Calculated properties

At the PBE level, Ge2Bi2Te5 (Cm) (+2% biaxial strain in the (100) plane) shows a strain energy per atom of 6.161 meV/atom and a mean in-plane stress σ$_{∥}$ (positive = tensile) of 1.389 GPa.

According to CHGNet 0.3.0 (machine-learned potential), rutile HfO$_{2}$ (P4$_{2}$/mnm, #136) (uniaxial [100] strain of -3%) has a strain energy per atom of 4.192 meV/atom and a uniaxial stress (tension positive) of -3.372 GPa.

According to CHGNet 0.3.0+D3(BJ) (machine-learned potential), Hf$_{2}$SrBaO$_{6}$ (P4/mmm, #123) (+1% axial strain along [001] at fixed cross-section) has a strain energy per atom of 1.289 meV/atom and a uniaxial stress (tension positive) of 2.942 GPa.

At the rev-vdW-DF2 level, InGaCl2Br2 (C2/m) (+2% biaxial strain in the (100) plane, other dimensions held) shows a strain energy per atom of 3.619 meV/atom and a mean in-plane stress σ$_{∥}$ (positive = tensile) of 1.128 GPa.

At the PBEsol level, Hf3NbO8 (Pm-3m) (+1.5% biaxial strain in the (001) plane) shows a strain energy per atom of 8.522 meV/atom and a mean in-plane stress σ$_{∥}$ (positive = tensile) of 8.971 GPa.

According to LDA, SnZrSrBaO$_{6}$ (F-43m, #216) (biaxially strained by -1% in the (001) plane) has a strain energy per atom of 3.433 meV/atom and a mean in-plane stress σ$_{∥}$ (positive = tensile) of -3.939 GPa.

According to rev-vdW-DF2, Mo$_{3}$WSe$_{8}$ (P-6m2, #187) (+1% axial strain along [1-100] at fixed cross-section) has a strain energy per atom of 1.131 meV/atom and a uniaxial stress (tension positive) of 1.702 GPa.

At the rigid-ion Morse (force field) level, ZnMgO$_{2}$ (P-4m2, #115) (biaxially strained by -2.4% in the (110) plane) shows a strain energy per atom of 3.454 meV/atom and a mean in-plane stress σ$_{∥}$ (positive = tensile) of -2.061 GPa.

At the PBEsol level, Sn$_{2}$Si$_{3}$C$_{4}$Ge (Cm, #8) (biaxially strained by +3% in the (001) plane) shows a strain energy per atom of 18.97 meV/atom and a mean in-plane stress σ$_{∥}$ (positive = tensile) of 7.267 GPa.

At the PBE level, 2H-InCuO$_{2}$ (biaxially strained by +1.6% in the (11-20) plane) shows a strain energy per atom of 5.231 meV/atom and a mean in-plane stress σ$_{∥}$ (positive = tensile) of 3.810 GPa.

According to PET-OMAD-S (machine-learned potential), Si$_{2}$GeO$_{6}$ (C222, #21) ((001) plane strained biaxially by +2%, remaining dimensions unchanged) has a strain energy per atom of 8.672 meV/atom and a mean in-plane stress σ$_{∥}$ (positive = tensile) of 4.625 GPa.

At the PBEsol level, Pb$_{2}$Mg$_{2}$Ba (P4/nmm, #129) (biaxially strained by +0.75% in the (001) plane) shows a strain energy per atom of 0.569 meV/atom and a mean in-plane stress σ$_{∥}$ (positive = tensile) of 0.424 GPa.

According to PBE, Pb$_{2}$CdMgO$_{4}$ (Pm, #6) ([001], [010] shear strain component = +3.6%) has a strain energy per atom of 0.805 meV/atom and a τ of 0.361 GPa.

According to PET-MAD-S 1.6 (machine-learned potential), Na3V6N11 (P4bm) (+3.6% biaxial strain in the (100) plane, other dimensions held) has a strain energy per atom of 14.26 meV/atom and a mean in-plane stress σ$_{∥}$ (positive = tensile) of 4.402 GPa.

According to PBEsol, Hg$_{2}$SSe (P3m1, #156) (biaxially strained by +1% in the (0001) plane) has a strain energy per atom of 1.428 meV/atom and a mean in-plane stress σ$_{∥}$ (positive = tensile) of 0.868 GPa.

According to PBEsol, PtRu (P4/mmm, #123) (biaxially strained by +1.6% in the (001) plane) (remark: doubtful) has a strain energy per atom of 10.22 meV/atom.